DFT results

| crystal | space group | case | theory | result |
|---|---|---|---|---|
| tetragonal Ga2Al | P4/mmm | Ge_Ga defect, 1 in 36 | hybrid DFT (HSE06) | substitution energy 0.4 eV |
| cubic Mg3Ni2Ga | Fd-3m | Zn_Ga defect, 1 in 4 | DFT-PBEsol | density of states within about 0.4 eV of the Fermi level 0.482 states/eV per atom |
| La2Zr2O5Te2 | I4/mmm | - | DFT-PBEsol | bulk modulus 79 GPa |
| VWSn | I4/mmm | Ta substituting for V, 1 in 10 | optB88-vdW | density of states within about 0.4 eV of the Fermi level 0.816 states/eV per atom |